DFT-PBEsol gives a sheet of Hf2TiSe3Te3 (+0.5% biaxial strain in its plane) a DOS near E_F (about ±0.2 eV) of 0.253 states/eV per atom.